DFT results

triclinic K7LiPb8O12 (No. 1) (carriers: holes) was studied in HSE06 with spin-orbit coupling where it matters, averaged at 300 K, over all directions, where its mean hole mass in HSE06 equals 0.35 mₑ.

A (0001)-oriented surface of hexagonal Nb6As5S4 (No. 189) was studied in r2SCAN meta-GGA, where its work function equals 5.64 eV.

Within r²SCAN0, triclinic LiMg7(IO4)(SO4)7 (No. 1) is found to have a volume of 11.1 Å³ per atom.

tetragonal MgPd2Cu (No. 123) was studied in r2SCAN meta-GGA, where its density equals 8.80 g/cm³, its energy above competing phases equals 7 meV/atom, its cohesive energy equals 3.92 eV/atom and its states at Fermi level equals 0.23 per eV per atom.

Within r²SCAN+rVV10, tetragonal LiTlAgInSe4 (No. 82) is found to have a density of 5.72 g/cm³, an energy above competing phases of 21 meV/atom and a cohesive energy of 3.19 eV/atom.

ThCr2Si2-type SrCo2Si2 was studied in DFT (PBEsol), where its shear modulus equals 69 GPa and its Young's modulus equals 165 GPa.

A (201)-oriented surface of monoclinic tetraboron carbide (No. 8) was studied in r2SCAN meta-GGA (remark: may be polar), where its surface energy equals 3.62 J/m².

monoclinic Ni4TaW3O16 (No. 3) was studied in r2SCAN meta-GGA, where its formation energy equals -2.03 eV per atom.